compound & space group & method & remark & enthalpy of formation [eV atom⁻¹] & measured \\
\hline
PbO & No. 19 & r2SCAN meta-GGA & - & -1.18 & PbO (α, red, tetragonal, P4/nmm): formation enthalpy -218.99 kJ/mol (298.15 K) \\
MoPt2Ag & No. 123 & WC & doubtful: it includes the strain energy of another functional's geometry & -0.23 & - \\
Sc3Pd2 & P4/mmm & SevenNet-0 (machine-learned potential) & - & -0.76 & - \\
UPdIn & P-62m & r2SCAN meta-GGA & - & -0.48 & - \\